Calculated properties

SnW₂Se₄Te₂ (space group No. 156) by HSE06 (remark: doubtful: it includes the strain energy of another functional's geometry) -> E_f -0.32 eV/atom
AlFeRuZr (space group No. 216) by MACE-MPA-0 (machine-learned potential) -> E_f -0.45 eV/atom
MoSTe (space group No. 186) by LDA -> E_f -0.62 eV/atom
Y4CuAuZn2 (space group Pmm2) by r2SCAN+rVV10 (remark: doubtful: it includes the strain energy of another functional's geometry) -> E_f -0.50 eV/atom